Calculated properties

When a nearest-neighbor Ga_{Ge}–H_{i} pair in diamond-cubic Ge [Fd-3m] (at the measured lattice, charge 0, Cs but nearly C3v symmetry) is calculated with DFT-r2SCAN, the d(H–Ge) at the defect (64-atom host supercell, 1 k-point) is 1.579 Å and the total spin magnetic moment is 0 μ_B.